Crystal & System & Theory & Remark & Result \\
\hline
bare (111)-oriented copper surface & ordered monolayer of the amine C10H6F17N (R-NH2 → RNH2*, R = 1H,1H,2H,2H-perfluorodecyl), packing density 3.04 molecules/nm², 1 per supercell & rev-vdW-DF2 & not checked against measurements & monolayer formation energy per molecule from the uncoated substrate and the vapor (negative values favorable) -1.37 eV; area-normalised energy of reaction between the uncoated substrate and the vapour (negative when exothermic) -4.2 eV/nm²; bare-substrate work function 5.06 eV \\
α-cristobalite SiO2(101) (4.9 single silanols/nm²) & ordered monolayer of the silanetriol C11H24O3Si (O-H* + R-Si(OH)3 → O-Si(OH)2R* + H2O, R = undec-10-enyl), packing density 4.9 molecules/nm², 2 per supercell & optB88-vdW on rev-vdW-DF2 geometries & not checked against measurements; the silanes aren't cross-linked & monolayer formation energy per molecule from the uncoated substrate and the vapor (negative values favorable) -1.94 eV \\
bare (101) surface of anatase TiO2 & ordered monolayer of the phosphonic acid C2H7O3P (R-PO(OH)2 → RPO3H* + H*, R = ethyl, H* on a surface anion), packing density 3.45 molecules/nm², 2 per supercell & r2SCAN+rVV10 on rev-vdW-DF2 geometries & not checked against measurements & monolayer formation energy per molecule from the uncoated substrate and the vapor (negative values favorable) -2.52 eV \\
bare Au(111) & ordered monolayer of the carboxylic acid C13H26O2 (R-COOH → RCOO* + ½ H2, R = dodecyl), 4.58 molecules per nm², 1 per cell & optB88-vdW on rev-vdW-DF2 geometries & not checked against measurements; without the herringbone reconstruction & monolayer formation energy per molecule from the uncoated substrate and the vapor (negative values favorable) -1.17 eV \\
bare monoclinic ZrO2(-111) substrate & ordered monolayer of the phosphonic acid C18H39O3P (R-PO(OH)2 → RPO3H* + H*, R = octadecyl, H* on a surface anion), packing density 2.25 molecules/nm², 1 per supercell & optB88-vdW on rev-vdW-DF2 geometries & not checked against measurements; protons moved, so the layer isn't quite the equation's product & monolayer formation energy per molecule from the uncoated substrate and the vapor (negative values favorable) -5.39 eV \\
bare Ru(0001) & ordered monolayer of the alkyne C6H10 (R-C≡CH → RCC* + ½ H2, R = butyl), 4.54 molecules per nm², 2 per cell & r2SCAN+rVV10 on rev-vdW-DF2 geometries & not checked against measurements & monolayer formation energy per molecule from the uncoated substrate and the vapor (negative values favorable) -2.94 eV; bare-substrate work function 5.16 eV \\
bare monoclinic HfO2(-111) substrate & ordered monolayer of the carboxylic acid C12H24O2 (R-COOH → RCOO* + H*, R = undecyl, H* on a surface anion), packing density 4.58 molecules/nm², 2 per supercell & rev-vdW-DF2 & not checked against measurements & monolayer formation energy per molecule from the uncoated substrate and the vapor (negative values favorable) -2.86 eV; area-normalised energy of reaction between the uncoated substrate and the vapour (negative when exothermic) -13.1 eV/nm² \\
bare Co(0001) & ordered monolayer of the carboxylic acid C13H26O2 (R-COOH → RCOO* + ½ H2, R = dodecyl), 5.44 molecules per nm², 2 per cell & rev-vdW-DF2 & not checked against measurements & monolayer formation energy per molecule from the uncoated substrate and the vapor (negative values favorable) -1.94 eV; area-normalised energy of reaction between the uncoated substrate and the vapour (negative when exothermic) -10.6 eV/nm²; bare-substrate work function 5.23 eV \\
α-Al2O3 (surface orientation (0001), no adsorbates) & ordered monolayer of the carboxylic acid C12H22O2 (R-COOH → RCOO* + H*, R = undec-10-enyl, H* on a surface anion), packing density 5.11 molecules/nm², 1 per supercell & optB88-vdW on rev-vdW-DF2 geometries & not checked against measurements & monolayer formation energy per molecule from the uncoated substrate and the vapor (negative values favorable) -3.46 eV \\
bare W(110) & ordered monolayer of the thiol C12H26S (R-SH → RS* + ½ H2, R = dodecyl), 4.04 molecules per nm², 2 per cell & r2SCAN+rVV10 on rev-vdW-DF2 geometries & not checked against measurements & monolayer formation energy per molecule from the uncoated substrate and the vapor (negative values favorable) -3.54 eV; bare-substrate work function 5.02 eV \\
bare (110)-oriented molybdenum surface & ordered monolayer of the thiol C6H5F9S (R-SH → RS* + ½ H2, R = 1H,1H,2H,2H-perfluorohexyl), packing density 3.58 molecules/nm², 1 per supercell & optB88-vdW on rev-vdW-DF2 geometries & not checked against measurements & monolayer formation energy per molecule from the uncoated substrate and the vapor (negative values favorable) -3.02 eV \\
bare Ag(111) & ordered monolayer of the thiol C10H5F17S (R-SH → RS* + ½ H2, R = 1H,1H,2H,2H-perfluorodecyl), 3.47 molecules per nm², 1 per cell & BEEF-vdW on rev-vdW-DF2 geometries & not checked against measurements; without the metal adatoms that real thiolates bind & monolayer formation energy per molecule from the uncoated substrate and the vapor (negative values favorable) -1.27 eV \\